With r²SCAN, we obtain for K3Nb3O6(BO3)2 (Pmc21) a self-trapped hole (STH) level above E_v of 1.95 eV and a self-trapping energy E_ST of a hole of 0.80 eV.
Calculations on Ba4Al6O12(O2) (Cmc21) with r²SCAN yield a self-trapped hole (STH) level above E_v of 2.53 eV, a self-trapping energy E_ST of a hole of 1.21 eV and an O-centered hole polaron level depth of 2.53 eV.
Calculations on K12(AsO5)(AsO4)3 (P1) with r2SCAN+rVV10 yield a self-trapped hole (STH) level above E_v of 3.00 eV and a self-trapping energy E_ST of a hole of 1.49 eV.
Calculations on K2TiO2(O2) (Pbcn) with r²SCAN yield a self-trapped hole (STH) level above E_v of 2.91 eV and a self-trapping energy E_ST of a hole of 1.42 eV.
With r2SCAN+rVV10, we obtain for NaSrAlH2F4 (P3) a self-trapped hole (STH) level above E_v of 4.15 eV and a self-trapping energy E_ST of a hole of 1.19 eV.
With r²SCAN, we obtain for CdHPO3 (R-3) a self-trapped hole (STH) level above E_v of 2.16 eV and a self-trapping energy E_ST of a hole of 0.77 eV.
With r²SCAN, we obtain for the lanthanum molybdenum oxide La6MoO12 (R-3) a self-trapped hole (STH) level above E_v of 1.91 eV and a self-trapping energy E_ST of a hole of 0.69 eV.
With r²SCAN, we obtain for Na8GaAl4HSi6BO26F (P1) a self-trapped hole (STH) level above E_v of 3.41 eV and a self-trapping energy E_ST of a hole of 1.71 eV.